DFT results

According to r2SCAN+rVV10 with HSE06 band edges, Pna21 CdP2 (100) contacted by Pm-3m CuAu3 (110) (remark: this method failed a lab check: a barrier's change between two metals on one substrate) has an electron Schottky barrier of 1.11 eV and a hole Schottky barrier of 1.01 eV.

At the r2SCAN+rVV10 level, Fm-3m NiSi2(110) on P42/mnm TiO2(100) shows a shortest interatomic distance across the interface of 1.69 angstrom and an interface dipole barrier of -0.75 eV.

According to r2SCAN+rVV10, I-43m Pd16S7 (110) with a Fm-3m Cu (110) overlayer has a work of separation of 3.16 J/m², a shortest interatomic distance across the interface of 2.21 angstrom and a work function difference (Cu minus Pd16S7) of -0.43 eV.

At the r2SCAN with HSE06 band edges level, a CuGa2/Ge (001) Schottky junction (remark: this method failed its lab check) shows an electron Schottky barrier of 0.68 eV and a hole Schottky barrier of -0.03 eV.

According to r2SCAN+rVV10, Fm-3m Rb2TeCl6(100) on Ibam Ba2ZnBi2(010) has a work of separation of 0.25 J/m², a shortest interatomic distance across the interface of 3.13 angstrom and an interface dipole barrier of -0.25 eV.

According to r2SCAN+rVV10, P42/ncm AuI (001) with a C2/m Hf2Te (001) overlayer (remark: this method failed a lab check: work of separation) has a work of separation of 0.48 J/m².

According to r2SCAN+rVV10 with dielectric-dependent hybrid r2SCAN band edges, F-43m AlAs (100) covered by F-43m ZnSe (100), coincidence cell 2 (remark: this method missed its lab check) has a conduction band step from AlAs to ZnSe of 0.28 eV.

At the r2SCAN+rVV10 level, Mo (110) in contact with SnO2 (101) (rutile structure) (remark: the interface didn't stay intact; this method failed a lab check: a work of adhesion's change between two substrates) shows a work of separation of 3.78 J/m², a metal–substrate work of adhesion Wa (not exceeding 2σ_metal) of 3.78 J/m² and a contact angle (CA) of 83 degrees.